First-principles data

ZrRhAs (space group Pnma) by LAK (remark: doubtful: it includes the strain energy of another functional's geometry) -> formation energy -1.10 eV per atom
AgSnF6 (space group P-1, No. 2) by HISS -> density of states within about 0.4 eV of the Fermi level 0.328 states/eV per atom
Ti2TaSn (space group P42/mmc, No. 131), Hf_Ti, 1 of 16 replaced by r2SCAN meta-GGA -> density of states within about 0.4 eV of the Fermi level 1.304 states/eV per atom
ordered AlAs0.4Sb0.6 (space group R3m, No. 160), neutral As_Sb (site 2 of 3), 40-atom host supercell, chemical potentials taken from the elemental phases by DFT (PBEsol) -> formation energy -0.62 eV
Pd9GaSn2 (space group P4/mmm, No. 123), Zn_Pd (site 4 of 4), with 2.78% zinc by r2SCAN meta-GGA -> lattice constant c 11.90 Å, mean distance from the doped site to its 12 nearest neighbours 2.760 Å, change in volume per atom 0.155 %
TaNb2MoAs8 (space group Pm, No. 6) by DFT-LDA -> calculated band gap 0.00 eV
PtAu3 (space group I4/mmm, No. 139), (100) surface plane, slab thickness = 10.3 Å by BEEF-vdW (remark: doubtful: it includes the strain energy of another functional's geometry) -> surface energy 1.09 J/m²
Cr2O3 (chromium sesquioxide) (space group Immm, No. 71), (010) surface plane, slab thickness = 5.8 Å by HSE06 hybrid DFT (remark: not the ground state) -> largest spin moment on one atom 2.879 μB
ordered Al0.5Ga0.5N (space group P3m1, No. 156), neutral V_Al (site 1 of 2), supercell of 32 atoms by HSE06+D3(BJ) -> calculated gap between filled and empty levels 1.329 eV, net spin moment of the cell 3 μB, largest spin moment on one atom 0.553 μB
ordered Ba0.25Sr0.75S (space group Cmmm, No. 65), neutral Ba_Sr (site 2 of 2), 48-atom host supercell, chemical potentials taken from the elemental phases by vdW-DF3-opt1 (remark: doubtful: it includes the strain energy of another functional's geometry) -> formation energy 0.07 eV
Nb2WS5Se (space group Cm, No. 8), neutral V_Nb, supercell of 36 atoms by GFN1-xTB (tight binding) -> density of states within about 0.4 eV of the Fermi level 0.855 states/eV per atom
X1-lanthanum monosilicate, Hf_La (7-fold site), 1 of 8 replaced by HSE06 hybrid DFT -> calculated widest gap near the Fermi level 4.873 eV, calculated gap between filled and empty levels 1.198 eV, net spin moment of the cell 1 μB; vs experiment: La2SiO5 (P21/c): optical gap = 4.94 eV (undoped, indirect Tauc plot, diffuse reflectance)
PtAgBi6 (space group R-3, No. 148) by HISS (remark: doubtful) -> density of states within about 0.4 eV of the Fermi level 0.375 states/eV per atom
PbO2 (space group Pnma), (100) surface, 12.2 Å film by MS-B86bl (remark: doubtful: it includes the strain energy of another functional's geometry) -> surface energy 0.36 J/m²
Hf2Ge (space group I4/mcm, No. 140), Li_Ge, 1 of 8 replaced by vdW-DF3-opt1 (remark: doubtful: it includes the strain energy of another functional's geometry) -> substitution energy 3.01 eV
Ga2Al2N3As (space group Cm, No. 8), neutral As_Ga (site 3 of 4), 32-atom host supercell, chemical potentials taken from the elemental phases by DFT (PBEsol) (remark: doubtful: it relaxed to a cell whose proportions differ from the given one's by over 8%) -> formation energy 1.98 eV
Bi2CuO4 (bismuth cuprate) (space group I4/mmm, No. 139), (100) surface plane, slab thickness = 3.9 Å by HSE06 hybrid DFT -> calculated band gap 0.00 eV; vs experiment: bulk Bi2CuO4 (P4/ncc): band gap = 1.75 eV
Fe7Co2 (space group P-3m1, No. 164), (10-10) surface plane, slab thickness = 10.3 Å by HSE03 -> calculated band gap 0.00 eV
CrBr2 (space group P42/mnm), (001) surface, 5.6 Å film by HISS -> calculated band gap 2.55 eV
TlSe-type In0.5Ga0.5Te (space group I4/mcm, No. 140), P_In, 1 of 8 replaced by r2SCAN meta-GGA -> lattice constant a 8.464 Å, lattice constant c 6.764 Å
K2BaMnV2O8 (space group P-3m1, No. 164), neutral Ba_K, supercell of 28 atoms by vdW-DF (remark: doubtful: the moment doesn't fit the electron count, so bands are partly filled on this k-mesh) -> net spin moment of the cell 10.66 μB, largest spin moment on one atom 4.399 μB
La2MnReIn10 (space group I4/mmm, No. 139) by DFT (PBEsol) -> formation energy -0.18 eV per atom
Ti2AgAl3 (space group P3m1, No. 156), (11-20) surface plane, slab thickness = 8.7 Å by rVV10 (remark: doubtful: it includes the strain energy of another functional's geometry) -> surface energy 1.44 J/m²
CoPtCuAl5, thin (110)-oriented layer, thickness of about 8 Å, with substitution of the outermost Al by Ni by HSE06 hybrid DFT (remark: doubtful) -> work function 4.61 eV
In2NAs (space group P1, No. 1), neutral As_i, 24-atom host supercell, chemical potentials taken from the elemental phases by PET-MAD-S 1.6 (machine-learned potential) -> formation energy 2.20 eV
SrCuTeO6 (space group P312), neutral O vacancy, 27-atom cell by r2SCAN meta-GGA -> mean outward shift of the defect site's first shell of neighbours 0.171 Å, largest shift of a host atom 0.364 Å
HgAl2Te2Se2 (space group P1, No. 1) by PET-OMAD-S (machine-learned potential) -> formation energy -0.49 eV per atom
perovskite ScVO3, (001) surface plane, slab thickness = 5.0 Å by r2SCAN+rVV10 -> magnetic moment 0.40 μB per atom
NbAu (space group P4/mmm, No. 123), (110) surface plane, slab thickness = 12.0 Å by r2SCAN meta-GGA -> surface energy 1.86 J/m²
PtSi2 (space group Fm-3m) by r2SCAN meta-GGA -> lattice constant a 5.767 Å
gamma-trititanium pentaoxide, P_O (site 1 of 3), 1 of 20 replaced by SevenNet-l3i5 (machine-learned potential) -> substitution energy 5.27 eV
Ti2Pt2Cu2InAl (space group P-4m2, No. 115), W_Ti (14-fold site), 1 of 8 replaced by MACE-MPA-0 (machine-learned potential) -> substitution energy 2.45 eV